Simulation summary

Formula; Case; Functional; Remark; Ionization energy [eV]
SnBiSbTe4; 2D sheet; HSE06@PBE; doubtful; 5.00